Comparing methods with experiment: cohesive energy

antifluorite Li2Se. Calculations give 3.2 eV/atom with RPA, on the r2SCAN structure, 3.32 eV/atom with r²SCAN, 3.4 eV/atom with r2SCAN+rVV10, 3.38 eV/atom with diffusion Monte Carlo, on the r2SCAN structure and 3.43 eV/atom with AFQMC, on the r2SCAN structure. In the lab it is 3.34 eV per atom (heats of formation) and 224 kcal/mol, or 3.24 eV per atom (298 K).

distorted-rutile NbO2 (I41/a). Calculations give 6.99 eV/atom with r2SCAN+rVV10, 6.85 eV/atom with diffusion Monte Carlo, on the r2SCAN structure and 6.83 eV/atom with r²SCAN. Experiment gives 6.9272 eV per atom (tetragonal, 0 K).

rock-salt NaCl (Fm-3m). Calculations give 3.28 eV/atom with r²SCAN, 3.38 eV/atom with AFQMC, on the r2SCAN structure, 3.23 eV/atom with the RPA on formation and cohesion (on r2SCAN's orbitals), 3.35 eV/atom with diffusion Monte Carlo, on the r2SCAN structure and 3.1 eV/atom with GGA-PBE. In the lab it is 3.19 eV per atom.

FeO (Fm-3m). Calculations give 4.97 eV/atom with r²SCAN and 5.19 eV/atom with r2SCAN+rVV10. In the lab it is 4.8079 eV per atom (cubic, 0 K).

ThCl4 (I41/amd). Calculations give 4.89 eV/atom with r2SCAN+rVV10, 4.61 eV/atom with GGA-PBE and 4.74 eV/atom with r²SCAN. In the lab it is 4.75 eV per atom (heats of formation).

SnBr4 (P21/c). Calculations give 2.62 eV/atom with r2SCAN+rVV10. Experiment gives 2.28 eV per atom (heats of formation).

PbSO4 (Pnma). Calculations give 4.53 eV/atom with r2SCAN+rVV10 and 4.41 eV/atom with r²SCAN. Experiment gives 2390.4 kJ/mol, or 4.1291 eV per atom (298.15 K, atomisation enthalpy at 298 K).

anti-PbCl2-type Cs2S. Calculations give 2.66 eV/atom with r²SCAN, 2.5 eV/atom with GGA-PBE and 2.82 eV/atom with r2SCAN+rVV10. Experiment gives 2.74 eV per atom (heats of formation).

fcc Ir (Fm-3m). Calculations give 7.6 eV/atom with r2SCAN+rVV10, 7.34 eV/atom with GGA-PBE and 7.12 eV/atom with r²SCAN. Measurements give 6.93 eV per atom.

HgCl2 (Pnma). Calculations give 1.81 eV/atom with r²SCAN, 1.97 eV/atom with r2SCAN+rVV10 and 1.66 eV/atom with RPA, on the r2SCAN+rVV10 structure. Experiment gives 1.84 eV per atom (heats of formation).

Magnéli phase V4O7. Calculations give 6.18 eV/atom with r²SCAN and 6.33 eV/atom with r2SCAN+rVV10. Experiment gives 6.0567 eV per atom (triclinic, 0 K).

As2O5 (P212121). Calculations give 3.9 eV/atom with RPA, on the r2SCAN structure, 4.17 eV/atom with r2SCAN+rVV10, 4.11 eV/atom with diffusion Monte Carlo on cohesion (with LDA's fixed nodes), 4.14 eV/atom with diffusion Monte Carlo, on the r2SCAN structure and 4.06 eV/atom with r²SCAN. In the lab it is 4.32 eV per atom and 4.0329 eV per atom (0 K).